Computed values

According to r²SCAN+rVV10, Pt₂Te₃ (No. 166) has an electronic density of states N(EF) with SO coupling of 0.26 per eV per atom.

According to r²SCAN, Y on Al's site in wurtzite AlN (P63mc) (remark: at or just beyond a band edge in HSE06) has an acceptor level (0/−) above Ev of 5.24 eV.

According to r²SCAN+rVV10 with HSE06 band edges, an Ag antisite on the Cd site in AgCuCdSiTe₄ (No. 82) (in the growth that favours it most) has a formation energy with the Fermi level at midgap of -0.12 eV.

At the r²SCAN level, a (001) slab of Ti₂Ni₂GaSb (No. 122) (Ti-terminated, with GaSb beneath) shows a vacuum work function of 3.95 eV.

At the r²SCAN with HSE06 band edges level, substitutional Ge on the B site in Cd₂B₂O₅ (No. 2) (site 2i at 0.33 0.33 0.66) shows a transition level (+/−) above Ev of 3.08 eV and a transition level (+/−) below Ec of 1.28 eV.

According to r²SCAN+rVV10, the (100) surface of SiSeS (C2/m) (ending in Se over S) has a computed surface gap of 2.49 eV.

According to r²SCAN+rVV10, a (010) slab of CdC₁₀N₂H₈I₂ (No. 65) (H₂I-terminated, with 2 H beneath, from the bulk band edges) has a VBM depth below vacuum of 5.43 eV.

At the r²SCAN level, a (170) slab of BaSrGa₃ (No. 63) (Ga-terminated, with Ga and BaGa beneath) shows a mean tensile surface stress (τ11 + τ22)/2 of 0.2 N/m.